At the DFT-HSE06 level, a Si vacancy close to the SiO2/strained Si0.75Ge0.25(110) interface (in-plane lattice constant of Si) (0.8 Å into the Si0.75Ge0.25 from interface 1, at a site bonded to 1 O + 3 Si) (remark: one site in one model; shallow levels aren't counted; includes a wider rearrangement of the stack; a charge may be bound only by the small cell) shows a stable charge state at the VBM of Si0.75Ge0.25 of 0.00 e and a q (E_F at Si0.75Ge0.25 CBM) of -1 e.